{"compound": "Ba3Sc2O6", "space_group": "I4/mmm", "system": "electrons", "method": "r²SCAN with spin–orbit coupling", "absolute Seebeck coefficient S(T = 600 K) at doping level N = 1e+18 cm⁻³ [uV/K]": -602, "absolute Seebeck coefficient S(T = 600 K) at doping level N = 1e+19 cm⁻³ [uV/K]": -404, "absolute Seebeck coefficient S(T = 600 K) at doping level N = 1e+20 cm⁻³ [uV/K]": -206, "absolute Seebeck coefficient S(T = 600 K) at doping level N = 1e+21 cm⁻³ [uV/K]": -42}